r2SCAN+rVV10 predicts that C14H10 (space group P21) has a theoretical E_gap of 2.96 eV.

r2SCAN+rVV10 gives CaPS4 (space group #2) a Vzz at the Ca nucleus of 1.70 ×10²¹ V/m², an asymmetry parameter of the electric field gradient at Ca of 0.84, a magnitude of CQ(Ca) of 1.68 MHz, a highest ν_NQR(Ca) of 0.332 MHz, a Vzz at the P nucleus of 4.98 ×10²¹ V/m² and an asymmetry parameter of the electric field gradient at P of 0.38.

r2SCAN predicts that La4Ir8P7 (space group P21/m) has a density of states at the Fermi level with spin-orbit coupling of 0.34 per eV per atom and a cohesive energy with SOC of 5.89 eV per atom.

r2SCAN gives Ca3AuSi3 (space group #12) a plasma frequency of 2.68 eV, an rms band velocity at the Fermi level of 5.35 ×10⁵ m/s, an interconnect figure of merit ρλ of 37.8 ×10⁻¹⁶ Ω m², a plasma frequency along the direction where it is lowest of 1.38 eV, an ωp,max of 3.66 eV and a resistivity–mean free path product along the best axis of 21.7 ×10⁻¹⁶ Ω m².

r2SCAN gives Y6PSe5 (space group #12) a C44 of 63.5 GPa, a C55 of 63.5 GPa, a C66 of 45.3 GPa, a C15 of -24.6 GPa, a C25 of 24.5 GPa and a C35 of 0.1 GPa.

r2SCAN predicts that CaLaGe (space group #189) has a plasma frequency of 0.87 eV, an rms band velocity at the Fermi level of 2.13 ×10⁵ m/s, an interconnect figure of merit ρλ of 156 ×10⁻¹⁶ Ω m², a plasma frequency along the direction where it is lowest of 0.78 eV, an ωp,max of 0.91 eV and a resistivity–mean free path product along the best axis of 150 ×10⁻¹⁶ Ω m².

r2SCAN+rVV10 shifted to the HSE06 gap gives Rb2MgIBr3 (space group #71) a RI at 589 nm (along a) of 1.76, a nb(589 nm) of 1.79 and a real part of the refractive index for E ∥ c at 589 nm of 1.76.

r2SCAN predicts that Cs2H2SiP4O14 (space group #2) has a number of 3p electrons per phosphorus atom in filled states of 1.1, a centre of gravity of the occupied P 3p states with respect to the top of the valence band of -5.70 eV, a number of 2p electrons per oxygen atom in filled states of 5.0 and a centre of gravity of the occupied O 2p states with respect to the top of the valence band of -3.11 eV.